Simulation summary

| Formula | Symmetry | Case | Theory | Remark | Result |
|---|---|---|---|---|---|
| amorphous multicomponent oxide with In, Ga and Zn cations in a mole ratio of 2:3:1 | - | O atom (bonded to 1 In and 2 Ga; 3.29 Å from the defect) at an O vacancy holding one H (charge -1; as H on metal; the missing O was bonded to 2 In and 2 Ga; nearest metals Ga at 1.8 Å, In at 2.4 Å, Ga at 2.5 Å, In at 3.1 Å and In at 3.3 Å) | r²SCAN | not checked against measurements; a learned potential made the glass; it may ionize in a larger cell; metals trap two of the electrons, and in HSE06 such forms are almost never as stable as charge +1; without the cell's charged background, about 0.2 eV higher per unit of positive charge; with the core hole its sign may differ | ΔE_B(O 1s, initial state) with respect to the pristine-film O average 0.05 eV; initial-state O 1s core-level binding energy shift relative to the same atom in the defect-free structure -0.13 eV |
| Ga dangling bond with three N back-bonds plus an added Cl atom near the interface between SiO2 and GaN(1-100) | - | at a depth of 0.6 Å in the GaN from interface 1 | TASK | one site in one model; one charge is only metastable; a lower structure may be missing; the passivant also bonds to other atoms; its depth differs with its charge; the same calculation in HSE06 missed its lab check | E_t − E_v (+2/+1), GaN -0.29 eV; E_t − E_v (+2/0), GaN -0.35 eV |
| TiCl4(a) → TiCl3(a) + Cl(a) on Ti5Si3(0001)-Si/Ti | - | - | rev-vdW-DF2 | this method missed its lab check; the program warned about an electronic state; it probably has a faster way to split | activation energy (E_a) relative to the adsorbed reactant state 0.05 eV; transition-state energy relative to the gas-phase reactant -2.70 eV |
| rearranged form of bare monoclinic HfO2(001), then modified (added HCl: 5.7 per nm²) | - | recoil ejection of HfCl from the surface, collective outward-normal kick to HfCl, 5 Hf-O and 1 Hf-Cl surface bonds, Hf 2.21 Å below the highest atom, 1.06 nm² cell, 0 K | PBEsol on r2SCAN geometries | not checked against measurements | energy to remove a neutral HfCl fragment to infinity without any relaxation 20.04 eV |
| Zn atom dissolved interstitially in amorphous Mo2C | - | relaxation started from the biggest holes in the network, averaged over sites | PBEsol on r2SCAN geometries | the same calculation in r2SCAN missed its lab check; a learned potential made the glass; single hops understate the barrier to diffusion | energy barrier of the most facile single hop 1.38 eV; E_sol at the saddle point of the easiest hop, referenced to bulk Zn 2.91 eV |
| α-quartz SiO2 | #154 | Ga substituting for Si next to a K interstitial defect, q = 0 | r²SCAN | such values missed their lab check | initial-state O 1s core-level binding-energy shift relative to the perfect crystal (single atom 3.1 Å from the defect center, lower value of the 2 inequivalent sites at that distance) -0.98 eV; O 1s BE shift vs. defect-free bulk in the initial-state approximation (single atom 3.1 Å from the defect centre, higher-valued of 2 environments at this distance) 0.07 eV; initial-state O 1s core-level binding energy shift relative to the pristine crystal for an atom 3.4 Å from the defect center 0.18 eV; initial-state O 1s core-level binding energy shift relative to the pristine crystal for an atom 3.6 Å from the defect center 0.47 eV; initial-state O 1s core-level binding energy shift relative to the pristine crystal for an atom 3.7 Å from the defect center 0.51 eV; initial-state O 1s core-level binding energy shift relative to the pristine crystal for an atom 3.9 Å from the defect center 0.50 eV |
| amorphous multicomponent oxide with In, Ga and Zn cations in a mole ratio of 3:2:1 | - | O atom (bonded to 1 In, 1 Ga and 2 Zn; to 1 In, 1 Ga and 1 Zn without the defect; 3.03 Å from the defect) at interstitial H (charge +1; as a hydroxyl; nearest metals Zn at 2.3 Å, Ga at 2.4 Å, In at 2.6 Å, Ga at 3.0 Å and In at 3.0 Å) | r²SCAN | not checked against measurements; a learned potential made the glass; without the cell's charged background, about 0.2 eV higher per unit of positive charge; with the core hole its sign may differ | ΔE_B(O 1s, initial state) with respect to the pristine-film O average 0.05 eV; initial-state O 1s core-level binding energy shift relative to the same atom in the defect-free structure 0.12 eV |
| Ta4N5 | #87 | W substituting for Ta | PBEsol on r2SCAN geometries | not checked against measurements | solution energy of W relative to bulk W and bulk Ta 2.11 eV |
| zinc-blende CdTe | - | Ta substituting for Cd, dopant-favourable growth limit, (Δμ_Ta, Δμ_Cd) = (-0.09, -0.4) eV with respect to the elements | r2SCAN+rVV10 with HSE06 band edges | not checked against measurements | formation energy in the +3 charge state with the Fermi level at the valence band maximum 0.60 eV; formation energy in the +2 charge state with the Fermi level at the valence band maximum 0.81 eV; formation energy in the +1 charge state with the Fermi level at the valence band maximum 1.27 eV; formation energy with the Fermi level at midgap 2.06 eV |
| θ-Al2O3 | #12 | Mg substituting for Al next to Mg substituting for Al, charge 0, spin 1, on the Al site with 6 O at a mean 1.93 Å and the Al site with 6 O at a mean 1.93 Å, about Ci symmetry, nucleus: Al with 4 O at 1.73 to 1.82 Å, 1.82 Å from the atom with the most spin, mean of 2 alike | DD-PBE0 on HSE06 geometries | - | e²qQ/h of ²⁷Al 10.5 MHz; local spin population from Voronoi analysis -0.003 electrons |
| 4H-polytype SiC(0001) with an OH on every top-layer Si | - | reaction O-H* + Ti(NMe2)4 → O-Ti(NMe2)3* + HNMe2 (first ligand exchange), surface supercell of 0.98 nm² | r2SCAN+rVV10 | on the hexagonally stacked one of this polytype's two terraces | R(H-N) in the transition-state geometry, new bond 1.31 angstrom; R(Ti-O) in the transition-state geometry, new bond 3.47 angstrom; d(O–H) at the TS (bond cleaved) 1.19 angstrom; d(Ti–N) at the TS (bond cleaved) 2.04 angstrom; lower bound on the imaginary frequency of the transition state 683 cm-1 |
| gaseous TeH(NHtBu) | - | name: (tert-butylamido)hydridotellurium | binary-encounter-Bethe (BEB) theory on G0W0 levels//ωB97X-D3(BJ) | this method missed its lab check | total electron-impact ionization cross section at the peak 20.2 Å² |